| Compound | Symmetry | Method | DOS within ~0.4 eV of E_F [states/eV per atom] |
|---|---|---|---|
| ordered Sn1.5Ge0.5C5 | R3m | DFT (LDA) | 0.087 |